{"formula": "hafnium titanium tin oxide Hf9Ti2Sn5O32", "sg": "P2, #3", "xc": "DFT (r2SCAN)", "electronic dielectric constant": 4.52, "minimum optical phonon frequency at q = 0 [cm^-1]": 69, "highest Γ-point phonon frequency including LO–TO splitting [cm^-1]": 784}
{"formula": "CuSi2", "sg": "Fm-3m", "case": "(311) surface", "xc": "DFT (r2SCAN)", "surface energy σ [J m-2]": 0.77}
{"formula": "Mg-Ga compound Mg17Ga12", "sg": "I-43m, #217", "xc": "DFT (r2SCAN)", "heat of formation [eV/atom]": -0.11}
{"formula": "vanadium technetium silicide VTc2Si", "sg": "P4/mmm, #123", "xc": "DFT (PBEsol)", "shear modulus of elasticity [GPa]": 108, "E-modulus [GPa]": 286}
{"formula": "Rh-Cd-Bi compound RhCdBi", "sg": "F-43m, #216", "xc": "r²SCAN+rVV10", "ρ [g/cm³]": 10.62, "cohesive energy of the solid [eV/atom]": 3.36, "DOS(E_F) [per eV per atom]": 0.53}
{"formula": "Cd2(CN2)F2", "sg": "P-3m1", "xc": "hybrid DFT (HSE06)", "cell volume per atom [Å³ per atom]": 13.4}
{"formula": "Y2ZnGaGeAsO2", "sg": "R3m, #160", "xc": "HSE06 with spin-orbit coupling where it matters, at 300 K", "electron density-of-states effective mass (HSE06) [m0]": 2.13}
{"formula": "Ba2SbO4", "sg": "I4/mmm", "xc": "DFT (PBEsol)", "ρ [g/cm³]": 6.44, "signed distance to the hull of all other phases (positive above) [meV/atom]": 67, "DOS(E_F) [per eV per atom]": 0.10}
{"formula": "technetium", "sg": "P6_3/mmc, #194", "xc": "DFT (r2SCAN)", "ρ [g/cm³]": 11.44, "signed distance to the hull of all other phases (positive above) [meV/atom]": 2, "cohesive energy of the solid [eV/atom]": 6.26, "DOS(E_F) [per eV per atom]": 0.79, "experiment": "Tc (hexagonal, P63/mmc): density = 11.5 g/cm³ (293.15 K), cohesive energy = 6.85 eV per atom"}
{"formula": "thallium gold sulfide TlAu3S2", "sg": "Ima2, #46", "case": "(011) surface plane", "xc": "DFT (r2SCAN)", "remark": "may be polar", "surface energy σ [J m-2]": 0.55}
{"formula": "sodium nickel fluoride Na2NiF4", "sg": "Pbam, #55", "xc": "hybrid DFT (HSE06)", "theoretical direct band gap [eV]": 6.30}
{"formula": "silver cobalt iridium oxide Ag4Co3IrO8", "sg": "R-3m, #166", "xc": "r²SCAN+U", "magnetic moment per atom [μB per atom]": 0.00}
{"formula": "calcium manganese oxide CaMn4O5", "sg": "I-4, #82", "xc": "r²SCAN+U", "ρ [g/cm³]": 4.04, "signed distance to the hull of all other phases (positive above) [meV/atom]": 49}
{"formula": "LaY3Rh3PtSbTe3", "sg": "R3m, #160", "case": "temperature: 600, bands: hse06, carriers: holes, doping: 19", "xc": "strained cells' levels (r²SCAN, without spin-orbit coupling)", "hole deformation potential Ξ_h [eV]": 2.0}
{"formula": "CsSr10SnSb9", "sg": "Iba2", "xc": "hybrid DFT (HSE06)", "theoretical direct band gap [eV]": 0.92}
{"formula": "NaCaTiV3Co4Sb6", "sg": "Pm", "xc": "DFT (r2SCAN)", "ρ [g/cm³]": 6.48, "signed distance to the hull of all other phases (positive above) [meV/atom]": 41, "cohesive energy of the solid [eV/atom]": 3.91, "DOS(E_F) [per eV per atom]": 0.00}
{"formula": "hafnium tin oxide Hf2SnO6", "sg": "P4_2/mnm, #136", "xc": "r²SCAN with the gap of HSE06, with independent particles", "largest principal refractive index in the long-wavelength limit": 2.05, "Wemple–DiDomenico oscillator energy [eV]": 10.2}
{"formula": "BeGeSe3", "sg": "Cc, #9", "case": "bands: hse06, direction: fastest, kelvin: 300, field: 100, length: 50", "xc": "ensemble Monte Carlo (on r²SCAN's valleys corrected by HSE06)", "remark": "with couplings borrowed from higher states", "peak drift velocity v_p of electrons [10⁷ cm/s]": 1.29, "applied field needed to bring electrons to 90% of their highest drift velocity [kV/cm]": 47, "electron velocity roll-off from the peak field E_p to 2E_p [%]": 14, "v_drift (electrons, F = 100 kV/cm) [10⁷ cm/s]": 1.25, "average electron energy at 100 kV/cm [eV]": 0.262, "average electron velocity over the first 50 nm at 100 kV/cm [10⁷ cm/s]": 1.63}
{"formula": "titanium ruthenium oxide Ti3Ru2O11", "sg": "C2/c, #15", "xc": "DFT (r2SCAN)", "ρ [g/cm³]": 5.16, "signed distance to the hull of all other phases (positive above) [meV/atom]": 17, "cohesive energy of the solid [eV/atom]": 5.92}
{"formula": "vanadium oxide V3O4", "sg": "Fd-3m, #227", "case": "double counting: fixed, bands: r2scan, kelvin: 600", "xc": "r²SCAN+DMFT at 600 K with a fixed double counting", "relative resistivity variation (assumed scattering rate 1/τ → 0.1/τ) [%]": 8, "S²σ (paramagnetic, DMFT, T = 600 K) [μW/(cm K²)]": 4.8, "κ_el (DMFT, PM phase, T = 600 K) [W/(m·K)]": 1.4}
{"formula": "NdCrOSeS", "sg": "C2/m, #12", "xc": "hybrid DFT (HSE06)", "remark": "4f levels left out", "theoretical energy band gap [eV]": 0.92}
{"formula": "MgAl2SiP4", "sg": "Pmn2_1, #31", "xc": "r²SCAN+rVV10", "bulk modulus B [GPa]": 86}
{"formula": "LaNdRhIrO6", "sg": "R3", "xc": "DFT (r2SCAN)", "bulk modulus B [GPa]": 198}
{"formula": "Nd8Th", "sg": "I4/mmm", "xc": "r²SCAN+rVV10", "ρ [g/cm³]": 7.42, "signed distance to the hull of all other phases (positive above) [meV/atom]": 27, "DOS(E_F) [per eV per atom]": 1.37}